Within HSE06 ΔSCF on r²SCAN geometries, an O atom (neighbours Ga at 1.80 Å (which has 4 O), Ga at 1.90 Å (4 O), Zn at 2.01 Å (5 O); 3.42 Å from the defect) at an O vacancy holding two H (charge 0; as two H on metals; the missing O was bonded to 4 In; nearest metals In at 2.1 Å, In at 2.3 Å, In at 2.3 Å, In at 2.5 Å and Zn at 3.5 Å) in reduced-density amorphous InGaZnO4 (ρ = 5.53 g cm⁻³) (remark: not checked against measurements; a learned potential made the glass; the structure isn't a minimum in HSE06) is found to have an EB(O 1s) − ⟨EB(O 1s, defect-free film)⟩ of -0.08 eV.
An O atom (bonded to C, and to Si of the surface) of intact adsorbed tBuCOOH on dried amorphous SiO2, with strained, exposed Si and 1.4 free OH per nm² (coverage 0.69 per nm²) was studied in PBEsol ΔSCF on r²SCAN+rVV10 geometries (remark: not checked against measurements; one small patch, and a learned potential made the glass; the surface is metastable, as it has a lower form; at best metastable, as a reacted form is lower), where its core-level O 1s binding-energy shift (relative to O bonded to C in gaseous tBuCOOH) equals 1.81 eV.
An O atom (in C5H8O2; bonded to C, and to Si of the surface; accepting an H bond from O) of reacted acetylacetone (enol) (inserted into a surface Si-Si bond) on Si(100)-(2×1), with one OH and one H on each dimer, and every OH on the same side of the row (coverage 0.85 per nm²) was studied in PBEsol ΔSCF on r²SCAN+rVV10 geometries (remark: not checked against measurements; other products may be lower), where its O 1s binding energy shift relative to O bonded to C in gas-phase acetylacetone equals -0.90 eV.
Ti on Hf's site in monoclinic HfO2 (P21/c) (charge 0, atom: O with 3 Hf at 2.12 to 2.20 Å and 1 Ti at 2.31 Å, 2.3 Å from the defect) was studied in r²SCAN ΔSCF (remark: such values missed their lab check), where its oxygen 1s core-electron binding energy minus its value at the same site in the defect-free lattice equals -0.27 eV, its O 1s BE shift referenced to the mean over O sites in the pristine host equals -0.03 eV, its O 1s BE shift due to initial-state effects, relative to the same lattice site in the pristine bulk equals -0.18 eV and its final-state term of the O 1s CLS (referenced to the equivalent site in the defect-free bulk) equals -0.09 eV.
Al on Y's site in cubic Y2O3 (Ia-3) (charge 0, on the Y site with 6 O at 2.25 to 2.33 Å, atom: O with 1 Al at 1.85 Å and 3 Y at 2.36 to 2.40 Å, 1.8 Å from the defect) was studied in PBEsol ΔSCF on r²SCAN geometries (remark: such values missed their lab check), where its O 1s binding energy shift with respect to the pristine bulk equals 0.31 eV.